First-principles data

Compound	System	Method	Remark	500 eV total electron ionisation (EI) cross-section [Å²]	1000 eV total electron ionisation (EI) cross-section [Å²]
gaseous GeF4	name: germanium tetrafluoride	binary-encounter-Bethe (BEB) theory on G0W0 levels//ωB97X-D3(BJ)	not checked against measurements	4.24	2.71